First-principles data

formula & space group & method & formation energy [eV per atom] & experimental value \\
\hline
FeBr$_2$ & C2/m & r2SCAN+U & -0.84 & FeBr2 (P-3m1): formation enthalpy -251 kJ/mol (298 K) \\
Mo$_2$TcO$_8$ & C2/m & HSE06+D3 & -1.73 & - \\
rocksalt RbBr & Fm$\bar{3}$m & HSEsol & -1.89 & formation enthalpy -394.6 kJ/mol (cubic, 298 K) \\
NaTl4O2I & P-1 & r2SCAN+rVV10 & -0.80 & - \\
BiOF & Ccc2 & HSE & -1.63 & - \\
CaZrF$_6$ & P2$_1$/m & r2SCAN+rVV10 & -4.20 & - \\
PbHgTe$_2$ & Pnma & r2SCAN+rVV10 & -0.28 & - \\
Mn₄AsBr₅ & C2/m, No. 12 & r2SCAN+U+rVV10 & -0.98 & - \\
LaPSe & Pnma & GGA-PBE & -1.50 & - \\
Ti$_5$SiAs$_2$ & I4/mcm & GGA-PBEsol & -0.94 & - \\
ErAuSn & P6$_3$mc & GGA-PBE & -0.80 & - \\
PdNa$_6$I$_8$ & Fm-3m & r²SCAN & -1.20 & - \\
CaBe$_3$O$_4$ & P$\bar{6}$2c & r²SCAN & -2.96 & - \\
La$_2$O(CN$_2$)$_2$ & C2/c & r2SCAN+rVV10 & -1.52 & - \\
Na$_2$PbI$_4$ & C2/m & r2SCAN+rVV10 & -1.12 & - \\
Ag$_2$CuF$_4$ & C2/m & r²SCAN & -1.43 & - \\
BiI$_3$ & Pm$\bar{3}$m & GGA-PBE & 0.27 & BiI3 (R-3): formation enthalpy -150 kJ/mol (298 K) \\
MoN & R$\bar{3}$m & r²SCAN & -0.42 & MoN (phase not stated): formation enthalpy -70 kJ/mol \\
SbPO3F4 & P3m1 & r2SCAN+D4 & -2.32 & - \\
KPtAs & P6$_3$/mcm & r²SCAN & -0.58 & - \\
LiSr2PdH5 & Pmmm & r²SCAN & -0.57 & - \\
Na$_2$OsTaO$_6$ & P2$_1$/c & r²SCAN & -2.17 & - \\
Pt5AgP & P4/mmm & r²SCAN & -0.22 & - \\
PbGeF$_8$ & C2/m & r²SCAN & -2.29 & - \\